Simulation summary

Within GGA-PBEsol, a Re dopant on an Al site (Re(Al)) in sapphire (alumina) (q = +1, spin state 2S = 3) is found to have a minimum principal value of the onsite force-constant tensor Φii of the rhenium atom of 38.3 eV/Å², a middle eigenvalue of the on-site force-constant matrix of Re of 43.5 eV/Å² and an on-site spring constant k_max of rhenium in the direction of greatest stiffness of 43.5 eV/Å².
a free-standing HfO2 slab (parent phase: monoclinic P21/c, orientation: (011), cation layers: 8) (adsorbate-free (1 × 2) surface unit cell) was studied in r²SCAN+rVV10 (remark: not checked against measurements), where its effective coordination number (ECN) in cation layer 1 from the surface, top and bottom averaged equals 5.3, its effective coordination number (ECN) in cation layer 2 from the surface, top and bottom averaged equals 6.4, its effective coordination number (ECN) in cation layer 3 from the surface, top and bottom averaged equals 6.8 and its effective coordination number (ECN) in cation layer 4 from the surface, top and bottom averaged equals 6.8.
the gas-phase reaction GeH2(NH2Me) → GeH2 + MeNH2 was studied in CCSD(T)//PBE0-D3(BJ) (remark: not checked against measurements), where its BDE at 298 K equals 107.5 kJ/mol.
Within PBEsol on HSE06 geometries, a S dopant on an O site (S(O)) in IGZO (P2/m, monoclinic) (Ga and Zn ordered in rows, charge +3, spin 1/2, on the O site with 3 In and 1 Zn at a mean 2.12 Å, about C1 symmetry, nucleus: Ga with 5 O at 1.86 to 2.15 Å, 4.13 Å from the atom with the most spin) (remark: this charge is never the stable one; the isotropic part lacks core polarization) is found to have an isotropic hyperfine parameter a(⁶⁹Ga) of -5.26 MHz and a Ga-69 dipolar hyperfine constant A_dip (A∥ = A_iso + 2A_dip) of -0.31 MHz.
Within LAK, LiMgPdSn (F-43m, cubic) (crystal structure from r2SCAN) is found to have an average Fermi velocity of 10.7 ×10⁵ m/s.
bromine abstraction from adsorbed Al(CH3CH(CH2)CH3)3Br by the aluminum/scandium-terminated (111) face of Al3Sc to leave Al(CH3CH(CH2)CH3)3 and Br on the surface was studied in optB88-vdW//rev-vdW-DF2 (remark: this method puts whole depositions too far uphill), where its reaction energy relative to isolated adsorbed species, without coadsorbate interactions equals -0.28 eV.
Within HSE06 hybrid DFT, a Ba dopant on a Si site (Ba(Si)) in 4H-silicon carbide (substitutional site 2a, coordination number 4 with C ligands, mean bond length at the site 1.88 Å) is found to have a nearest-neighbor Ba-C distance (charge state -1) of 2.39 angstrom, a barium displacement from the lattice site in the -1 charge state of 0.15 angstrom, a nearest-neighbor Ba-C distance (charge state -2) of 2.41 angstrom and a barium displacement from the lattice site in the -2 charge state of 0.08 angstrom.
Within CCSD(T)//ωB97X-D3(BJ), dissociative electron attachment to gas-phase NiBr(NH2) yielding Br⁻ and Ni(NH2) (remark: not checked against measurements; spin-contaminated) is found to have an Eth (thermochemical, 0 K) of 0.36 eV.
Within HSE06 on r²SCAN geometries, an O atom (bonded to 1 Ga and 2 Zn; 3.03 Å from the defect) at interstitial H (charge -1; as H on metal; nearest metals Zn at 1.6 Å, Zn at 1.8 Å, Zn at 2.8 Å, Zn at 3.2 Å and Ga at 3.3 Å) in a-GaZnO (Ga:Zn = 1:2) (remark: such values missed their lab check; a learned potential made the glass; usually not the lowest form at this charge; includes a lasting rearrangement of the glass) is found to have a ¹⁷O quadrupolar coupling constant C_Q of 5.53 MHz.
Interstitial Al (Al(i)) in orthorhombic germanium selenide was studied in r²SCAN+rVV10 with HSE06 band edges (remark: a lower state may be missing; a further charge may be stable), where its maximum stable charge state, q_max equals 3 e and its lowest value of q among the stable charge states equals 1 e.
acid hydrolysis of the Ga–N bond in the GaN cluster model Ga(OH)2(H2O)-NH2 by aqueous H3O⁺ (hydrolytic pathway, 1 M etchant, 3 added explicit waters) was studied in ωB97M-V/SMD//B3LYP-D4 (remark: this method missed its lab check; the metal has fewer neighbors than in many solids, so may react far more easily than its film; the metal may hold too few waters; ωB97M-V's barriers on metals are below measured ones), where its gas-phase electronic contribution to ΔG‡ at 25 °C equals 42.7 kJ/mol, its solvation contribution to the Gibbs free energy of activation (implicit solvent, 25 °C) equals 7.5 kJ/mol, its ZPE part of the Gibbs barrier (25 °C) equals -7.1 kJ/mol, its thermal enthalpy contribution to the Gibbs free energy of activation at 25 °C equals 0.4 kJ/mol and its -TΔS term in the Gibbs free energy barrier at 25 °C equals -1.9 kJ/mol.
gaseous MoCl4(OH) (name: tetrachloro(hydroxo)molybdenum) was studied in ωB97M-V//ωB97X-D3(BJ) (remark: not checked against measurements; far from the other functionals), where its vertical ionization potential equals 9.53 eV.
Within r²SCAN+rVV10, one CH4 molecule in densified SiO2 glass (at the top of the barrier for crossing a ring of 10 Si and 10 O at one periodic cell's bottleneck, centred 2.04 Å from the nearest atom of the undisturbed structure, closest gas–glass contact H–O 2.18 Å) (remark: the glass is a bond-switching model) is found to have a 7th highest harmonic frequency of the guest (host atoms fixed) of 1360 cm⁻¹, a 8th highest harmonic frequency of the guest (host atoms fixed) of 1340 cm⁻¹, a 9th highest harmonic frequency of the guest (host atoms fixed) of 1310 cm⁻¹, a 10th highest harmonic frequency of the guest (host atoms fixed) of 520 cm⁻¹, a 11th highest harmonic frequency of the guest (host atoms fixed) of 480 cm⁻¹ and a 12th highest harmonic frequency of the guest (host atoms fixed) of 390 cm⁻¹.
the reaction Ru(EtCp)2* + H* → Ru(EtCp)* + EtCpH* on Ru(0001) precovered with 5.0 H per nm² (1.59 nm² cell, EtCpH: 1-ethylcyclopentadiene) was studied in r²SCAN+rVV10//rev-vdW-DF2 (remark: the same calculation in rev-vdW-DF2 missed its lab check on clean surfaces' barriers; the search may have missed a lower arrangement of the layer; only an estimate, as no saddle converged), where its energy barrier measured from the isolated adsorbed reactants equals 2.03 eV.
Within r²SCAN+SOC + Boltzmann transport with a constant mean free path, Nb5Se4 (I4/m) (r2SCAN structure) (remark: not checked against measurements) is found to have a transverse orbital magnetoresistance Δρ/ρ at Bλ = 100 T nm (averaged over three axes) of 3.0 %, a transverse orbital magnetoresistance Δρ/ρ at Bλ = 1000 T nm (averaged over three axes) of 70 %, an orbital LMR at B × MFP = 100 T nm (mean of three axes) of 1.7 % and an orbital LMR at B × MFP = 1000 T nm (mean of three axes) of 30 %.
H loss from InH2Br⁺ to give InHBr⁺ in the gas phase was studied in ωB97M-V//ωB97X-D3(BJ) (remark: not checked against measurements), where its fragmentation energy at 0 K equals 0.48 eV.
Within LAK on r²SCAN geometries, an O atom (bonded to 3 In and 1 Zn; 2.69 Å from the defect) at an O vacancy holding one H (charge -1; as H on metal; the missing O was bonded to 1 In and 2 Zn; nearest metals Zn at 1.8 Å, Zn at 2.0 Å, In at 2.2 Å, In at 3.2 Å and Zn at 3.3 Å) in a-InZnO (In:Zn = 1:2) (remark: such values missed their lab check; a learned potential made the glass; it may ionize in a larger cell; metals trap two of the electrons, and in HSE06 such forms are almost never as stable as charge +1) is found to have a ¹⁷O quadrupolar coupling constant C_Q of 2.69 MHz.
In on Ga's site in alpha-Ga2O3 (R-3c) (neutral) was studied in r2SCAN meta-GGA, where its In displacement from the ideal lattice site equals 0.08 angstrom.
Within ωB97M-V//ωB97X-D3(BJ), gas-phase fragmentation of the MnBr(CO)2⁻ anion to Br⁻ and neutral Mn(CO)2 (remark: not checked against measurements; a ground state's spin is unsure; spin-contaminated) is found to have a fragmentation energy at 0 K of 2.27 eV.
Within PBEsol ΔSCF on r²SCAN+rVV10 geometries, a Cl atom (bonded to Zn, and to Cu of the surface; one of 2 alike) of intact adsorbed ZnCl2 on bare (111)-oriented copper surface (surface coverage 1.14 nm⁻²) (remark: its lab check passed, but had no case like this; at best metastable, as a reacted form is lower) is found to have a BE(Cl 2p3/2) relative to the Fermi edge with single-line experimental calibration of 198.02 eV.
Within harmonic transition-state theory on rev-vdW-DF2, the SiCl2I2* → SiClI2* + Cl* step on the Si-terminated PtSi(011) slab (axes b < a < c) (remark: this method missed its lab check on barriers; a pose with a barely broken bond is lower; further bonds break past the saddle) is found to have a log10 of the forward rate constant in s⁻¹ at 200 °C of 10.1, a log10 of the forward rate constant in s⁻¹ at 300 °C of 10.6 and a log10 of the forward rate constant in s⁻¹ at 400 °C of 11.0.
Within r2SCAN meta-GGA, As substituting for Si at the Σ5 (310)[001] symmetric tilt grain boundary in diamond-cubic Si (substituting on the most compressed Si site, charge +1, one solute atom per 0.94 nm²) (remark: not checked against measurements; no finite-size charge correction) is found to have an energy change on moving the solute from a substitutional site in bulk Si to the segregation site of -0.07 eV.
Cl substituting for Zr in an off-center position in Zr4Al3 (P6/mmm, hexagonal) (2e sublattice of Zr) was studied in r2SCAN meta-GGA (remark: not checked against measurements), where its defect formation energy relative to the lowest-energy Cl site at the Zr-rich limit where a native defect becomes spontaneous equals 1.94 eV, its defect formation energy relative to the lowest-energy Cl site at the Al-rich limit where a native defect becomes spontaneous equals 0.00 eV and its relative formation energy of Cl (most stable site = 0) at chemical potentials midway between the two limits equals 0.38 eV.
AlMe3 adsorbed on bare Ni(111) (coverage 1.20 × 10¹⁴ cm⁻², molecular state) was studied in rev-vdW-DF2 (remark: the same calculation in r2SCAN+rVV10 missed its lab check; at best metastable, as a reacted form is lower in r2SCAN+rVV10), where its adsorption energy referenced to half a gas-phase Al2Me6 dimer equals -1.05 eV.
Within scalar-relativistic CCSD(T), an isolated pair of neutral Li and Cs atoms (lowest electronic state found, relative to the separate atoms) (remark: not checked against measurements) is found to have a V(r = 3 Å) of -0.446 eV.
the gas-phase protolysis NbF5 + HN(CH3)2 → Nb(N(CH3)2)F4 + HF was studied in CCSD(T)//ωB97X-D3(BJ) (remark: the same calculation in ωB97M-V missed its lab check on transition metals' reaction enthalpies), where its H(products) − H(reactants) at 298 K equals 28.6 kJ/mol.
the Σ7 (321)[-111] symmetric tilt grain boundary in bcc W (pulled along its normal at 0 K with the lateral lattice held, 60-site bicrystal 5.5 Å across at its narrowest with boundaries 13 Å apart, 450 eV cutoff, strain counted from the clean bicrystal's length, tension positive) was studied in r2SCAN meta-GGA, where its normal stress at 0% strain equals -0.2 GPa, its normal stress at 3% strain equals 11.9 GPa, its normal stress at 6% strain equals 21.7 GPa, its normal stress at 9% strain equals 29.0 GPa, its normal stress at 10.5% strain equals 31.8 GPa and its normal stress at 11.25% strain equals 33.0 GPa.
Within a collision-limit estimate on r²SCAN-D4//PBE0-D3(BJ), the gas-phase reaction NHCl2 → NCl2 + H (remark: not checked against measurements) is found to have an upper-bound log10 k(p→∞) at 200 °C, with k in s⁻¹ of -17.3, an upper-bound log10 k(p→∞) at 300 °C, with k in s⁻¹ of -11.3 and an upper-bound log10 k(p→∞) at 400 °C, with k in s⁻¹ of -7.2.
The reaction N-H* + Si2H6 → N-SiH3* + SiH4 on amorphous Si2N2O surface model with NH2, OH and NH groups at respective areal densities of 1.7, 3.4 and 3.4 nm⁻² (in-plane cell area 1.18 nm²) was studied in rev-vdW-DF2//r²SCAN+rVV10 (remark: r2SCAN+rVV10 missed its lab check on barriers; its edge-sharing tetrahedra may be unusually reactive; one patch of a glass that a learned potential made; the slab has a lower form), where its surface reaction barrier starting from the adsorbed state equals 1.66 eV and its energy of the transition state with respect to the separated reactants equals 1.24 eV.
Within HSE06 hybrid DFT, a Zr dopant on a Ge site (Zr(Ge)) in GeSi3 (P-4m2, tetragonal) (ordered structure, atoms exchanged with the bulk elements) (remark: a hybrid suits this metal reservoir poorly; not checked against measurements) is found to have a defect formation energy at mid-gap of 2.31 eV, a defect charge state q (EF at midgap) of 0.00 e and a formation energy E_f of the defect with charge 0 for a Fermi level at the top of the valence band of 2.31 eV.
A Zn dopant on a Si site (Zn(Si)) in titanium disilicide (Fddd, orthorhombic) (rich conditions defined by equilibrium with the elemental solids or by vacancy formation energies falling to zero, other intermetallic or compound phases disregarded) was studied in RPBE on r²SCAN geometries (remark: not checked against measurements), where its solution energy of Zn under Ti-rich conditions, relative to bulk Zn equals 0.29 eV and its solution energy of Zn under Si-rich conditions, relative to bulk Zn equals 1.06 eV.
aqueous [Fe(CN)6]³⁻ (octahedral, doublet, ligand bound by 6 C; ligand, in any protonation state: cyanide) was studied in ωB97M-V/SMD//B3LYP-D4 with 12 explicit outer waters, where its total IAO charge on the outer water molecules equals -0.56 e.